Task: estimate the r²SCAN+rVV10 result for orthorhombic K2AuSb (space group Cmcm).
Answer: electrons per atom (filled shells, K 3p) 6.0, band centre from the valence band top (filled shells, K 3p) -14.73 eV, electrons per atom (filled shells, Au 5d) 9.8, band centre from the valence band top (filled shells, Au 5d) -3.69 eV, electrons per atom (filled shells, Sb 5s) 1.7 and band centre from the valence band top (filled shells, Sb 5s) -8.51 eV

Q: What does DFT-r2SCAN give for orthorhombic La2Zn5Ga3 (space group Ibam)?
A: The electrons per atom (filled shells, La 5d) is 2.5, the band centre from the Fermi level (filled shells, La 5d) is -2.12 eV, the electrons per atom (filled shells, La 4f) is 0.2, the band centre from the Fermi level (filled shells, La 4f) is -1.54 eV, the electrons per atom (filled shells, Zn 3d) is 9.9 and the band centre from the Fermi level (filled shells, Zn 3d) is -7.41 eV.

Task: estimate the DFT-r2SCAN result for Sr2RhCu6Zn (space group C2/m).
Answer: electrons per atom (filled shells, Rh 4d) 8.8, band centre from the Fermi level (filled shells, Rh 4d) -1.89 eV, electrons per atom (filled shells, Cu 3d) 9.8, band centre from the Fermi level (filled shells, Cu 3d) -3.10 eV, electrons per atom (filled shells, Zn 3d) 10 and band centre from the Fermi level (filled shells, Zn 3d) -7.58 eV

Task: estimate the DFT-r2SCAN result for rhombohedral In8GaSn6 (space group R-3).
Answer: electrons per atom (filled shells, Ga 4p) 1.9, band centre from the Fermi level (filled shells, Ga 4p) -4.68 eV, electrons per atom (filled shells, Sn 5s) 1.6, band centre from the Fermi level (filled shells, Sn 5s) -6.55 eV, electrons per atom (filled shells, Sn 5p) 2.3 and band centre from the Fermi level (filled shells, Sn 5p) -3.01 eV

Q: What does DFT-r2SCAN give for cubic Ca12Ag6In (space group Im-3)?
A: The electrons per atom (filled shells, Ag 4d) is 9.9, the band centre from the Fermi level (filled shells, Ag 4d) is -5.11 eV, the electrons per atom (filled shells, In 5s) is 1.7, the band centre from the Fermi level (filled shells, In 5s) is -4.99 eV, the electrons per atom (filled shells, In 5p) is 3.9 and the band centre from the Fermi level (filled shells, In 5p) is -1.06 eV.

Q: What does DFT-r2SCAN give for ScPd5Te (space group P4/mmm)?
A: The electrons per atom (filled shells, Te 5p) is 4.1 and the band centre from the Fermi level (filled shells, Te 5p) is -4.93 eV.

Task: estimate the DFT-r2SCAN result for orthorhombic CaCu2Au10 (space group Fmmm).
Answer: electrons per atom (filled shells, Cu 3d) 9.8, band centre from the Fermi level (filled shells, Cu 3d) -2.57 eV, electrons per atom (filled shells, Au 5d) 9.8 and band centre from the Fermi level (filled shells, Au 5d) -4.35 eV

Q: What does DFT-r2SCAN give for orthorhombic Nb3V2Mo3 (space group Immm)?
A: The electrons per atom (filled shells, Nb 4d) is 4.2, the band centre from the Fermi level (filled shells, Nb 4d) is -2.12 eV, the electrons per atom (filled shells, V 3d) is 3.9, the band centre from the Fermi level (filled shells, V 3d) is -1.38 eV, the electrons per atom (filled shells, Mo 4d) is 5.3 and the band centre from the Fermi level (filled shells, Mo 4d) is -2.07 eV.

Task: estimate the DFT-r2SCAN result for cubic CdZn3Se4 (space group P-43m).
Answer: electrons per atom (filled shells, Cd 4d) 10, band centre from the valence band top (filled shells, Cd 4d) -7.91 eV, electrons per atom (filled shells, Zn 3d) 10, band centre from the valence band top (filled shells, Zn 3d) -6.36 eV, electrons per atom (filled shells, Se 4p) 5.2 and band centre from the valence band top (filled shells, Se 4p) -2.33 eV

Task: estimate the DFT-r2SCAN result for BaEr4Si5O17 (space group P21/m).
Answer: electrons per atom (filled shells, Ba 5p) 5.9, band centre from the valence band top (filled shells, Ba 5p) -10.28 eV, electrons per atom (filled shells, Er 5d) 1.2, band centre from the valence band top (filled shells, Er 5d) -2.80 eV, electrons per atom (filled shells, Si 3p) 0.9 and band centre from the valence band top (filled shells, Si 3p) -3.93 eV

Q: What does DFT-r2SCAN give for monoclinic Ba2MoO3F4 (space group Cc)?
A: The electrons per atom (filled shells, F 2p) is 5.8 and the band centre from the valence band top (filled shells, F 2p) is -1.42 eV.

Q: What does DFT-r2SCAN give for NbMnNi14 (space group P4/mmm)?
A: The electrons per atom (filled shells, Nb 4d) is 4.4, the band centre from the Fermi level (filled shells, Nb 4d) is -3.60 eV, the electrons per atom (filled shells, Mn 3d) is 5.6, the band centre from the Fermi level (filled shells, Mn 3d) is -2.77 eV, the electrons per atom (filled shells, Ni 3d) is 8.8 and the band centre from the Fermi level (filled shells, Ni 3d) is -2.25 eV.

Task: estimate the DFT-r2SCAN result for orthorhombic AgCuSbS4 (space group Imma).
Answer: electrons per atom (filled shells, Sb 5p) 2.4, electrons per atom (filled shells, S 3p) 4.7 and band centre from the Fermi level (filled shells, S 3p) -3.47 eV

Task: estimate the DFT-r2SCAN result for orthorhombic EuCo2Ga3 (space group Cmcm).
Answer: electrons per atom (filled shells, Ga 4s) 1.1, band centre from the Fermi level (filled shells, Ga 4s) -7.03 eV, electrons per atom (filled shells, Ga 4p) 2.3 and band centre from the Fermi level (filled shells, Ga 4p) -3.40 eV

Task: estimate the DFT-r2SCAN result for BaRh2In (space group P63/mmc).
Answer: electrons per atom (filled shells, Ba 5p) 6.0, band centre from the Fermi level (filled shells, Ba 5p) -13.69 eV, electrons per atom (filled shells, Rh 4d) 8.5, band centre from the Fermi level (filled shells, Rh 4d) -2.07 eV, electrons per atom (filled shells, In 5s) 1.3 and band centre from the Fermi level (filled shells, In 5s) -6.06 eV

Q: What does r²SCAN+rVV10 give for La2YBi3 (space group Immm)?
A: The electrons per atom (filled shells, La 5d) is 2.0, the electrons per atom (filled shells, La 4f) is 0.2, the band centre from the Fermi level (filled shells, La 4f) is -1.25 eV, the electrons per atom (filled shells, Y 4d) is 1.8, the electrons per atom (filled shells, Bi 6s) is 1.6 and the band centre from the Fermi level (filled shells, Bi 6s) is -10.39 eV.